TiPdCu (space group Pnma) by DFT (r2SCAN) => bare plasma frequency ω_pl 3.41 eV, r.m.s. Fermi speed 3.80 ×10⁵ m/s, resistivity–mean free path product (ρλ) 17.6 ×10⁻¹⁶ Ω m², lowest Drude plasma frequency 3.03 eV, maximum plasma frequency 3.97 eV, resistivity scaling figure of merit ρλ for the best axis 13.8 ×10⁻¹⁶ Ω m²
cerium platinum silicide (CePt₃Si) (space group #99) by DFT (r2SCAN) => bare plasma frequency ω_pl 3.16 eV, r.m.s. Fermi speed 2.96 ×10⁵ m/s, resistivity–mean free path product (ρλ) 17.2 ×10⁻¹⁶ Ω m², lowest Drude plasma frequency 2.81 eV, maximum plasma frequency 3.76 eV, resistivity scaling figure of merit ρλ for the best axis 14.0 ×10⁻¹⁶ Ω m²
niobium iron boride (NbFeB) (space group #62) by DFT (r2SCAN) => bare plasma frequency ω_pl 2.18 eV, r.m.s. Fermi speed 2.75 ×10⁵ m/s, resistivity–mean free path product (ρλ) 31.4 ×10⁻¹⁶ Ω m², lowest Drude plasma frequency 2.00 eV, maximum plasma frequency 2.39 eV, resistivity scaling figure of merit ρλ for the best axis 27.5 ×10⁻¹⁶ Ω m²
Ca-Ag-Au compound CaAg₄Au₈ (space group #139) by DFT (r2SCAN) => bare plasma frequency ω_pl 5.41 eV, r.m.s. Fermi speed 9.27 ×10⁵ m/s, resistivity–mean free path product (ρλ) 16.5 ×10⁻¹⁶ Ω m², lowest Drude plasma frequency 5.39 eV, maximum plasma frequency 5.44 eV, resistivity scaling figure of merit ρλ for the best axis 16.4 ×10⁻¹⁶ Ω m²